Calculated properties

The (11-24) face of hexagonal RaSc(BO3)F2 (P-62c, No. 190) was studied in r²SCAN (remark: perhaps lowered by a distortion), where its surface energy equals 0.7 J/m².